{"formula": "near-interface trivalent silicon (two Si back bonds, one O back bond), HfO2/SiO2 bilayer on Si(001)", "case": "0.6 Å into the Si from interface 1, the upper (001) face of Si against SiO2, total charge 0, reaction: Si• + NH3 → Si-NH2 + H", "xc": "HISS", "remark": "one path at one site in one model; the bonds that change differ from those named; the released atom ends up bonded, not free; may include a change elsewhere in the stack; the products have a lower arrangement; not checked against measurements", "final-state energy on the reaction path, measured from the unreacted neutral dangling bond and isolated NH3 [eV]": -0.31}
{"formula": "gaseous As(CF3)", "case": "name: (trifluoromethyl)arsenic", "xc": "ωB97X-D3(BJ)", "Hirshfeld charge of the arsenic atom [e]": 0.15, "Hirshfeld charge of the trifluoromethyl group [e]": -0.15, "Hirshfeld spin population on the As atom": 1.86, "Hirshfeld α − β electron population of the CF₃ ligand": 0.14}
{"formula": "Cl_Cu substitution at the (101)[010] STGB in θ-CuAl2", "case": "1.08 solute atoms per nm²", "xc": "DFT-r2SCAN", "remark": "not checked against measurements; a lower structure of the clean boundary exists", "minimum E_seg with respect to an equivalent bulk CuAl2 site (negative if bound) [eV]": -1.68}
{"formula": "Ta2Si", "sg": "I4/mcm", "case": "Ta–Si vacancy pair", "xc": "DFT-r2SCAN", "remark": "not checked against measurements", "E_bind for Si vacancy and Ta vacancy (positive = bound) [eV]": 0.19}
{"formula": "La-doped m-Hf0.5Zr0.5O2 (P21/c), 12.5 cat% La, with 3.12% compensating O vacancies", "case": "stress-free, one quasi-random Hf14Zr14La4O62 cell", "xc": "DFT-r2SCAN", "remark": "not checked against measurements", "total energy difference with respect to the polar Pca2_1 polymorph [meV per formula unit]": -15.9}
{"formula": "threefold-coordinated Ge atom with one dangling bond and three O neighbours, near the interface between GeO2 and Ge(001)", "case": "3.7 Å into the amorphous GeO2 from interface 2, total charge 0, reaction: Ge-H + H2O → Ge-OH + H2", "xc": "r2SCAN + transition-state theory with a kT/h prefactor", "remark": "one path at one site in one model; not checked against measurements", "log10 kf (kf in s⁻¹, ZPE-corrected) at 125 °C": -13.0, "log10 kf (kf in s⁻¹, ZPE-corrected) at 400 °C": -2.2}
{"formula": "Aurivillius-phase SrBi2Ta2O9", "sg": "Cmc21", "case": "point defect Hf_Bi", "xc": "DFT-r2SCAN", "Bader charge on Hf for defect charge state q = +1 [e]": 2.71}
{"formula": "dissociation of adsorbed CH3C(CH)CH3 into adsorbed CH3C(CH)CH2 and H on Cu(111)", "xc": "rev-vdW-DF2", "remark": "not checked against measurements", "reaction energy at infinite separation of the adsorbed species [eV]": 0.36}
{"formula": "amorphous form of InGaZnO4", "case": "O atom (bonded to 1 In, 1 Ga and 2 Zn; 3.55 Å from the defect) at an O vacancy holding two H (charge +2; as one H on metal and a hydroxyl; the missing O was bonded to 1 In, 1 Ga and 1 Zn; nearest metals Ga at 1.8 Å, In at 2.4 Å, Zn at 2.5 Å, Zn at 3.0 Å and Ga at 3.6 Å)", "xc": "HSE06 on r2SCAN geometries", "remark": "such values missed their lab check; a learned potential made the glass", "oxygen-17 quadrupolar coupling C_Q [MHz]": 1.86}
{"formula": "gaseous SiH3(OCH2CF3)", "case": "name: (2,2,2-trifluoroethoxy)silane", "xc": "binary-encounter-Bethe (BEB) theory on Hartree-Fock orbitals with an ωB97M-V threshold", "remark": "not checked against measurements", "maximum of the total ionization cross section σ_ion(E) for electron collisions [Å²]": 11.1, "E(σ_max) for electron-impact ionization [eV]": 97}
{"formula": "gas-phase reaction TeH(SiH3) → TeH + SiH3", "xc": "ωB97M-V//PBE0-D3(BJ)", "remark": "spin-orbit coupling is treated only roughly", "reaction enthalpy for bond cleavage at 298 K [kJ/mol]": 258.0, "reaction free energy at 298 K and 1 bar [kJ/mol]": 219, "reaction free energy at 500 K and 1 bar [kJ/mol]": 192, "reaction free energy at 700 K and 1 bar [kJ/mol]": 166}
{"formula": "non-crystalline SiOCN with 11 atom % H (represented by Si40O40N18C10H14)", "case": "one HCl molecule, at one cell's lowest site, centred 3.17 Å from the nearest atom of the undisturbed glass, closest contact H to N 1.87 Å", "xc": "rev-vdW-DF2 on r2SCAN+rVV10 geometries", "remark": "not checked against measurements; the glass is a bond-switching model; for the intact gas, which may also react with the glass", "E_sol (vs. free gas, < 0 if bound) [eV]": -0.57}
{"formula": "amorphous indium gallium zinc oxide with an atomic ratio of In:Ga:Zn = 2:1:2", "case": "Ga atom (bonded to 5 O at 1.90 to 1.99 Å), defect-free, quenched sample 4", "xc": "HSE06 on r2SCAN geometries", "remark": "such values missed their lab check; a learned potential made the glass; the sign means little, as η is near 1", "⁷¹Ga C_Q [MHz]": -8.3}
{"formula": "ionizing electron–Fe(PF3)2 collision producing Fe(PF3) + PF3⁺ + 2e in the gas phase", "xc": "B2GP-PLYP-D3(BJ)//ωB97X-D3(BJ)", "remark": "not checked against measurements; spin-contaminated; a ground state's spin is unsure", "thermodynamic threshold energy at 0 K [eV]": 12.25}
{"formula": "4H-SiC", "case": "point defect Zr_Si, on the 2a site with 4 C neighbours at a mean 1.88 Å, with the pure elements as reservoirs", "xc": "DFT-HSE06", "remark": "a hybrid suits this metal reservoir poorly; not checked against measurements", "formation energy (EF = Eg/2) [eV]": 1.93, "preferred defect charge q with the electron chemical potential at mid-gap [e]": 0.00, "formation energy E_f of the defect with charge 0 for a Fermi level at the top of the valence band [eV]": 1.93}
{"formula": "gaseous S(OH)", "case": "name: hydroxosulfur", "xc": "binary-encounter-Bethe (BEB) theory on Hartree-Fock orbitals with an ωB97M-V threshold", "remark": "not checked against measurements", "maximum of the total ionization cross section σ_ion(E) for electron collisions [Å²]": 5.11, "E(σ_max) for electron-impact ionization [eV]": 76}